Calculated properties

Q: What does r²SCAN+rVV10 give for polar orthorhombic (Pca21) ZrO2 with Ca on 3.12% of the cation sites and compensating vacancies on 1.56% of the O sites (clamped to the polar phase's (001) plane at -1% biaxial strain, in its own lowest orientation, one quasi-random Zr31CaO63 cell)?
A: The mean atomic charge of Ca from Bader analysis is 1.58 e, the mean atomic charge of Zr from Bader analysis is 2.69 e and the mean atomic charge of O from Bader analysis is -1.35 e.

Task: estimate the r²SCAN+rVV10 result for Ca-substituted polar orthorhombic HfO2 with Ca on 3.12% of cation sites and 1.56% of the O sites vacant to compensate it (clamped to the polar phase's (111) plane at 0% biaxial strain, in its own lowest orientation, one quasi-random Hf31CaO63 cell).
Answer: mean atomic charge of Ca from Bader analysis 1.58 e, mean atomic charge of Hf from Bader analysis 2.73 e and mean atomic charge of O from Bader analysis -1.37 e

Q: What does r²SCAN+rVV10 give for Ca-substituted polar orthorhombic Hf0.5Zr0.5O2 with Ca on 3.12% of cation sites and 1.56% of the O sites vacant to compensate it ((111) film at 0% biaxial strain, one quasi-random Zr16Hf15CaO63 cell)?
A: The mean atomic charge of Ca from Bader analysis is 1.58 e, the mean atomic charge of Hf from Bader analysis is 2.73 e, the mean atomic charge of Zr from Bader analysis is 2.69 e and the mean atomic charge of O from Bader analysis is -1.36 e.